Zr2PdNiSi4 (space group Pm) / PET-OMat-S (machine-learned potential) / heat of formation: -0.45 eV atom⁻¹
Al<sub>3</sub>Cu<sub>10</sub>Ni (space group P3m1) / PET-OMat-S (machine-learned potential) / c<sub>44</sub>: 52.29 GPa / polycrystalline Poisson's ratio ν (Hill average): 0.327 / longitudinal sound speed in the polycrystalline material: 5.183 km s⁻¹ / aggregate shear-wave velocity V<sub>S</sub>: 2.629 km s⁻¹ / Debye temperature from elastic constants: 378.5 K
Nb<sub>2</sub>Mg<sub>3</sub>O<sub>8</sub> (space group C2/m) / TASK / median photon energy hν for optical transitions: 9.584 eV
Nb<sub>2</sub>CuSb<sub>3</sub> (space group P-4m2) / MACE-MPA-0 (machine-learned potential) / heat of formation: -0.18 eV atom⁻¹
Cu<sub>3</sub>Al<sub>2</sub>Ni (space group Pmmm) / SevenNet-l3i5 (machine-learned potential) / softest optical mode frequency at q = 0 (negative if unstable): 106.5 cm-1
PdNiSr<sub>2</sub>S<sub>4</sub> (space group C2/m) / PBEsol (remark: doubtful: the gap is so narrow that the bands may be crossed or inverted) / calculated band gap: 0.09 eV
Zn4HgSeTe4 (space group P1), +2.4% biaxial strain in the (001) plane / r²SCAN0 / calculated band gap: 2.25 eV
Ta5Mn2 (space group C2/m) / r²SCAN+rVV10 / calculated band gap: 0.00 eV